[PBEsol] SbSnTh (space group P4/nmm): ω_log = 9.8 meV, intrinsic London penetration depth = 54 nm, superconducting coherence length in the clean limit = 861 nm, λep⟨(ħω)²⟩ = 62 meV²